Crystal	Case	Functional	Remark	Defect-pair binding energy with a neighbouring V_Ti (positive: attractive, negative: repulsive) [eV]	Vacancy-mechanism activation energy referenced to Ti self-diffusion, ΔE_m − E_b with E_b positive for attraction [eV]
La on Ti's site in amorphous TiN	mean over sites	r²SCAN	not checked against measurements; a learned potential made the glass; some hops differ from the host atom's; sites were chosen for an easy hop of the host's atom	1.25	-1.88